We ran DFT-r2SCAN on an O atom (bonded to 1 In and 3 Zn; 3.49 Å from the defect) at interstitial H (charge -1; as a hydroxyl; nearest metals Ga at 2.4 Å, In at 2.5 Å, Ga at 2.5 Å, Zn at 2.6 Å and Zn at 2.6 Å) in non-crystalline In–Ga–Zn oxide with [In]:[Ga]:[Zn] = 5:1:6 (remark: not checked against measurements; a learned potential made the glass; it may ionize in a larger cell; metals trap two of the electrons, and in HSE06 such forms are almost never as stable as charge +1; includes a lasting rearrangement of the glass; without the cell's charged background, about 0.2 eV higher per unit of positive charge; with the core hole its sign may differ) and found that its initial-state ΔBE(O 1s) vs. the O mean in the defect-free film is 0.10 eV and its O 1s binding energy shift without final-state effects, relative to the same atom in the absence of the defect is 0.55 eV.
When the gas-phase dissociative electron attachment e⁻ + PH(NEtMe)2 → PH(NEtMe)⁻ + NEtMe is calculated with r2SCAN-D4//ωB97X-D3(BJ) (remark: not checked against measurements), the thermochemical onset at 0 K is 1.85 eV.
When the reaction Bi (adatom) + As (top layer) → Bi (top layer) + As (adatom) (incorporation of an adatom) on adsorbate-free InAs(110) (slab model with a 1.57 nm² lateral cell) is calculated with r2SCAN+rVV10, the mean bond length ⟨d(Bi–host)⟩ in the adatom configuration is 3.04 Å and the mean bismuth–host bond length with bismuth in the outermost layer is 2.91 Å.
When the band of the rock of CH3 bonded to C (mixed with the rock of CH2 bonded to two C; twist of CH2 bonded to two C; one mode per cell) at the reacting site after the step O-H* + Ru(EtCp)(dmpd) → O-Ru(EtCp)* + Hdmpd (dmpd = 2,4-dimethylpentadienyl) on hydroxylated monoclinic HfO2(-111), with 2.3 terminal OH and 2.3 bridging OH per nm² (1.3 nm² cell) is calculated with r2SCAN+rVV10 (remark: not checked against measurements; the product may have lower forms), the IR intensity per cell with the field normal to the surface is 0.1 km/mol.
We ran binary-encounter-Bethe (BEB) theory on G0W0 levels//ωB97X-D3(BJ) on gaseous MoCl4(NH2) (name: amidotetrachloromolybdenum) (remark: not checked against measurements) and found that its peak total electron-impact ionisation cross-section is 21.6 Å² and its electron ionization (EI) cross-section peak energy is 70 eV.
When the reaction AlH(EtCp)* → AlH* + (EtCp)* on Al/Co-terminated CoAl(110) is calculated with harmonic transition-state theory on optB88-vdW//rev-vdW-DF2 (remark: the same calculation in rev-vdW-DF2 missed its lab check on barriers; an adsorbate's ring lies on the surface, and has nearly left its metal; no saddle, and the path may rise further), the decadic logarithm of the forward rate coefficient in s⁻¹ at 200 °C is 5.7, the decadic logarithm of the forward rate coefficient in s⁻¹ at 300 °C is 7.0 and the decadic logarithm of the forward rate coefficient in s⁻¹ at 400 °C is 8.0.
We ran DD-PBE0 + transition-state theory with r2SCAN prefactors on hydrogen interstitial defect in amorphous In-Sn-Zn oxide of metal composition In:Sn:Zn = 1:1:1 (simulation cell of 150 atoms, sample ID 4) (remark: a learned potential made the glass; the activation energy is too high, to judge by measurements on In-Ga-Zn oxides) and found that its log10 of the defect diffusion coefficient in cm²/s for charge state +1 at 100 °C is -18.9, its log10 of the defect diffusion coefficient in cm²/s for charge state +1 at 200 °C is -15.1, its log10 of the defect diffusion coefficient in cm²/s for charge state +1 at 300 °C is -12.7 and its log10 of the defect diffusion coefficient in cm²/s for charge state +1 at 400 °C is -11.0.
We ran rev-vdW-DF2//r2SCAN+rVV10 on the etch step (*N)SiF3 + HF(g) + H2O(g) → *NH + H2O(g) + SiF4(g) (HF breaking the last Si-N back bond, with H2O as the proton's relay; once the site has reacted with 2 HF; the site also has a dative bond) on β-Si3N4(0001) with 6.0 NH2 and 6.0 NH per nm² (1.50 nm² cell) (remark: not checked against measurements; a proton is already shared or passed in the adsorbed state; the reference surface relaxed to a lower form) and found that its initial-state coadsorption energy E_coads for both molecules (negative values indicate binding) is -1.43 eV.